Calculated properties

At the DFT (r2SCAN) level, the BeCdO$_{2}$(110) surface (I$\bar{4}$2d, No. 122) (9.8 Å film) shows a surface energy of 1.1 J m⁻².

According to hybrid DFT (HSE06), the HfCrRuAl(110) surface (F$\bar{4}$3m, No. 216) (11.0 Å film) has a WF of 4.2 eV.

According to M06-SX, Sr$_{4}$MgZnSb$_{2}$As$_{2}$ (Cm, No. 8) has a calculated band-gap energy of 1.1 eV.

At the DFT-PBEsol level, the BaSnNb$_{2}$O$_{8}$(100) surface (C2/m, No. 12) (13.5 Å film) shows an ionisation energy of 6.0 eV.

According to hybrid DFT (HSE06), CaBi$_{2}$O$_{6}$ (P$\bar{3}$1m, No. 162) has an average volume per atom of 15 Å^3/atom.

At the r2SCAN+SOC level, Sn at the Bi position (Sn$_{\mathrm{Bi}}$) (9-fold site) in Ba$_{7}$Bi$_{3}$O$_{2}$ (I4/mmm, No. 139) (1 in 6) (remark: doubtful: it includes the strain energy of another functional's geometry) shows a ΔE$_{sub}$ of 0.4 eV.

According to r2SCAN+SOC, the Ta$_{3}$Pt$_{4}$(110) surface (I4/mmm, No. 139) (11.9 Å film) has a WF of 4.9 eV.

At the HISS level, Zr3GeO8 (I-42m) shows a calculated largest energy gap near the Fermi level of 6.655 eV and a calculated HOMO-LUMO gap of 6.655 eV.

At the SevenNet-0 (machine-learned potential) level, Sc2Cu4Ni2Ge (C2/m) shows a K$_{0}$ of 117 GPa.

According to r2SCAN+SOC, the TiPdSi(10$\bar{1}$0) surface (P$\bar{6}$2m, No. 189) (3.7 Å film) has a calculated band-gap energy of 0.0 eV.

At the hybrid DFT (HSE06) level, the MgZnSe$_{2}$(100) surface (Pmn2$_{1}$, No. 31) (4.1 Å film) shows an EA of 3.0 eV.

At the hybrid DFT (HSE06) level, Ge at the Cu position (Ge$_{\mathrm{Cu}}$) in chalcopyrite CuBSe$_{2}$ (I$\bar{4}$2d, No. 122) (1 in 10) (remark: doubtful: it includes the strain energy of another functional's geometry) shows a ΔE$_{sub}$ of 3.5 eV.

At the DFT (r2SCAN) level, the LaYRuPd(110) surface (F$\bar{4}$3m, No. 216) (7.4 Å film) shows a WF of 3.3 eV.

According to OFR2, VAu$_{3}$ (Pm$\bar{3}$m, No. 221) (remark: doubtful) has an electronic DOS in a window of about ±0.4 eV centered on the Fermi energy of 0.978 states/eV per atom.

At the PET-OMat-S (machine-learned potential) level, CsYLuBr$_{7}$ (Amm2, No. 38) shows an E$_{f}$ of -2.0 eV atom⁻¹.

At the hybrid DFT (HSE06) level, ScAsTe (Pnma) shows a calculated band-gap energy of 0.5 eV.

At the DFT-PBEsol level, Zn substituting for Fe in FePtPdNi5 (P4/mmm) (1 in 4) shows an electronic DOS in a window of about ±0.4 eV centered on the Fermi energy of 1.201 states/eV per atom, an electron spin polarization in an energy window around E$_{F}$ of -43.83 %, a M$_{tot}$ per cell of 22.2 Bohr magnetons and a largest on-site spin moment of 2.858 Bohr magnetons.

At the r2SCAN+D3(BJ) level, RbO$_{8}$ (P4/mmm, No. 123) shows a lattice constant a of 5.064 Å and a cell length c of 5.408 Å.

According to DFT-PBEsol, HfZr7Au8In4 (Amm2) has an average volume per atom of 20 Å^3/atom.

According to SevenNet-0 (machine-learned potential), a neutral C monovacancy (V$_{\mathrm{C}}$) (next to 2 Nb, 1 Ti and 3 W) in TiNb$_{2}$WC$_{2}$ (Pm, No. 6) (24-atom cell, from the pure elements) has an energy of formation of 1.3 eV.

At the SG4 level, S at the O position (S$_{\mathrm{O}}$) in monteponite (cadmium oxide) (1 in 16) shows an electronic DOS in a window of about ±0.4 eV centered on the Fermi energy of 0.220 states/eV per atom.

According to DFT (r2SCAN), Sb at the Mo position (Sb$_{\mathrm{Mo}}$) in MoIr$_{3}$ (P6$_{3}$/mmc, No. 194) (1 in 6) has a ΔE$_{sub}$ of 2.0 eV.

According to TM, the ScSeS(001) surface (C2/m, No. 12) (20.2 Å film) (remark: doubtful: it includes the strain energy of another functional's geometry) has a surface energy of 0.4 J m⁻².

At the DFT (LDA) level, a neutral O monovacancy (V$_{\mathrm{O}}$) (2-fold site) in K$_{2}$Hg$_{2}$SO$_{3}$Cl$_{4}$ (P2$_{1}$/m, No. 11) (24-atom cell, from the pure elements) shows an energy of formation of 2.7 eV.